First-principles data

surface of dried amorphous SiO$_{2}$, with exposed Si atoms under strain and 1.4 free OH per square nanometre, surface Si atom (bonded to 4 O, and to O of the adsorbate; 1.5 Å below the adsorbate-free surface's top heavy atom) beside intact adsorbed MeSO3H, 0.69 nm⁻² coverage by r2SCAN+rVV10 (remark: one small patch, and a learned potential made the glass; the surface is metastable, as it has a lower form; at best metastable, as a reacted form is lower) -> distance from Si to its nearest bonded O neighbour 1.70 angstrom, distance from Si to its farthest bonded O neighbor 1.75 angstrom, bond length between surface Si and adsorbate O 1.81 angstrom